Task: estimate the r2SCAN ΔSCF result for the vacancy-vacancy pair (V(O)–V(O)) in ordered Hf0.5Zr0.5O2 (Pc) (polar orthorhombic phase, Hf and Zr in alternate (001) planes, charge 0, on the O site with 2 Hf at 2.12 to 2.24 Å and 2 Zr at 2.15 to 2.26 Å, atom: Zr with 5 O at 2.03 to 2.24 Å, 2.1 Å from the defect) (remark: such values missed their lab check, which had only other elements).
Answer: Zr 3d binding energy shift with respect to the pristine bulk -1.61 eV, initial-state component of the zirconium 3d XPS chemical shift, referenced to the defect-free host -0.72 eV and core-hole screening component of the zirconium 3d XPS chemical shift vs. the defect-free crystal -0.89 eV

Q: What does r2SCAN ΔSCF on HSE06 geometries give for a Zr atom (bonded to 6 O at 2.05 to 2.46 Å; 2.1 Å from the defect's centre; 3.6 Å into the orthorhombic Hf0.5Zr0.5O2 from the interface) at an O vacancy (charge -2; 1.8 Å into the orthorhombic Hf0.5Zr0.5O2 from the interface) in a stack of orthorhombic Hf0.5Zr0.5O2(100) on amorphous SiO2 (remark: atoms' shifts narrowly missed their lab check; one small model of the interface; the alloy is an ordered stand-in)?
A: The XPS binding-energy shift of Zr 3d from the same atom's defect-free value is -2.36 eV.

Task: estimate the HSE06 ΔSCF on r2SCAN geometries result for Ge on Zr's site next to a vacancy of O in monoclinic ZrO2 (P21/c) (charge -2, on the O site with 3 Zr at 2.05 to 2.16 Å, atom: Zr with 6 O at 2.05 to 2.30 Å, 2.2 Å from the defect) (remark: such values missed their lab check, which had only other elements).
Answer: Zr 3d binding energy shift with respect to the pristine bulk -1.73 eV